| Compound | Symmetry | System | Functional | Remark | Result |
|---|---|---|---|---|---|
| wurtzite AlN | P63mc | (V_N + Be_Al) complex, total magnetic moment 0 μB for q = 0 and 1 μB for q = -1 | HISS | - | total mass-weighted distortion ΔQ (0/-1) 1.56 amu^½ Å; maximum ionic displacement between the 0 and -1 charge states 0.15 angstrom |
| baddeleyite (ZrO2) | - | N_O center, 3-coordinate O site, mean O–Zr bond length 2.09 Å, spin-only moments 0 μB (charge +5) and 1 μB (charge +4) | DFT-HSE06 | it has rearranged away from the named sites | (5+/4+) CTL above the VBM 0.88 eV; (5+/4+) CTL below the CBM 4.41 eV |
| Zn2SnO4 (P4122) with Ti at 3.1×10²¹ cm⁻³ on 25% of Sn sites | - | periodic charge-neutral doping, pristine r2SCAN lattice constants, SOC not included | HSE06 on r2SCAN geometries | not checked against measurements | energy shift upon doping of the lowest component of the split valence band maximum 0.008 eV; weight of the lowest split VBM level in the spectral function 73 %; shift caused by doping in the second lowest of the levels split from the top of the valence band 0.080 eV; Bloch spectral weight of the second level of the split VBM in order of increasing energy 22 % |
| HfO2 | Pca21 | (Zr_Hf + C_O) complex, charge +1, spin 1/2, on the O site with 4 Hf at a mean 2.18 Å, about C1 symmetry, nucleus: O with 1 C at 1.43 Å, 3 Hf at 2.13 to 2.74 Å and 1 Zr at 2.18 Å, 1.43 Å from the atom with the most spin | DFT-HSE06 | the electron may be partly the host's own | ¹⁷O principal hyperfine coupling constant (smallest in magnitude) 5.45 MHz; intermediate-magnitude principal value of the ¹⁷O hyperfine tensor 7.53 MHz; oxygen-17 hyperfine interaction tensor eigenvalue farthest from zero -49.0 MHz; core contribution to the ¹⁷O Fermi contact term 14.2 MHz |
| Ge-Ge bond cleavage by F⁻ in the germanium cluster model Ge(GeH3)(OH)2-GeH3 in water | - | no further explicit waters, etchant at 1 mol/L, associative path | LC-ωPBE-D3(BJ)/SMD//B3LYP-D4 | this method missed its lab check; with so few waters the barrier may be far off; ωB97M-V's barriers for Ge and SiGe are far above those from measured etch rates | ΔG‡ at 25 °C (maximum rise in G from the reactants or any prior minimum) 79.4 kJ mol⁻¹; log10 of the pseudo-first-order Eyring rate constant per bond in s⁻¹ at 25 °C and 1 mol/L etchant -1.1 |
| sapphire (Al2O3) | - | (V_O + N_O) complex, total magnetic moment 0 μB for q = +1 and 1 μB for q = 0 | DD-r2SCAN | - | (+/0) CTL above the VBM 5.17 eV; (+/0) CTL below the CBM 4.98 eV |
| bond scission of adsorbed CHCHCHCHCHC that gives CHCCHCHCHC* and H* on platinum (111) | - | - | harmonic transition-state theory on RPBE//rev-vdW-DF2 | - | log₁₀ of the forward rate constant kf (s⁻¹) at 200 °C 8.9; log₁₀ of the forward rate constant kf (s⁻¹) at 300 °C 9.8; log₁₀ of the forward rate constant kf (s⁻¹) at 400 °C 10.5; base-10 logarithm of the per-site reverse rate constant in s⁻¹ at 300 °C and unit coverages 3.9 |
| pristine palladium (111) substrate | - | N atom (in NH2; bonded to 2 H, and to 2 Pd of the surface) of the adsorbed product of the step NH3 → NH2* + H* (NH3 dissociates at a bond to H), coverage = 0.95/nm2 | PBEsol ΔSCF on r2SCAN+rVV10 geometries | not checked against measurements; the product may have lower forms | EB(N 1s) + Φ(adsorbate-free surface) − EB(N 1s of N bonded to 3 H in gas-phase NH3) -2.25 eV |
| amorphous In-Ga-Zn-O (In:Ga:Zn = 1:3:6) | - | O atom (bonded to 2 Ga and 2 Zn; 3.16 Å from the defect) at an O vacancy holding one H (charge +1; as H on metal; the missing O was bonded to 1 In, 1 Ga and 2 Zn; nearest metals Zn at 1.9 Å, Zn at 2.0 Å, Ga at 2.4 Å, In at 2.4 Å and Zn at 2.9 Å) | LAK on r2SCAN geometries | such values missed their lab check; a learned potential made the glass | ¹⁷O quadrupole coupling constant (C_Q) 3.63 MHz |
| amorphous SiO2 with 4.1 OH per nm² | - | C atom (in C2H5OSi; bonded to 3 H and C) of the adsorbed product of the step O-H* + (O)2Si(OEt)2* → (O)3Si(OEt)* + EtOH (earlier: Si(OEt)4 binds at O-H and loses OEt as EtOH, then the grafted group loses OEt as EtOH to another O-H), coverage 0.69 per nm² | r2SCAN on r2SCAN+rVV10 geometries | one small patch, and a learned potential made the glass; the surface is metastable, as it has a lower form; the product may have lower forms | Bader charge on C in the ground state -0.01 e; QTAIM charge of C in the presence of the core hole, including the hole's charge -1.08 e; ΔN_Bader of the adsorbate (core-hole state minus ground state, overestimates charge transfer) 0.07 |
| Ga2O3 (amorphous) | - | Ga atom (bonded to 4 O; 3.41 Å from the defect) at interstitial H (charge -1; as H on metal; nearest metals Ga at 1.6 Å, Ga at 1.9 Å, Ga at 2.9 Å, Ga at 3.0 Å and Ga at 3.4 Å) | LAK on r2SCAN geometries | such values missed their lab check; a learned potential made the glass; usually not the lowest form at this charge; includes a lasting rearrangement of the glass | gallium-71 quadrupolar coupling C_Q -27.7 MHz |
| Y atom dissolved interstitially in amorphous Si3N4 | - | in charge state +3, EF = (E_VBM + E_CBM)/2, averaged over the most favourable site per cell | DFT-r2SCAN | not checked against measurements; a learned potential made the glass; the guest binds to a flaw of the glass in some cells; the glass settled further in some cells | incorporation energy with respect to bulk Y -0.22 eV |